First-principles data

PBE+D4 gives Cu on the Ag site (Cu_Ag) (9-fold site) in Ag5O6I (No. 167) (1 out of 10) (remark: doubtful: it includes the strain energy of another functional's geometry) a ΔE_sub of 0.0 eV.
MACE-MPA-0 (machine-learned potential) gives Pt2B (No. 194) an E_f of -0.2 eV per atom.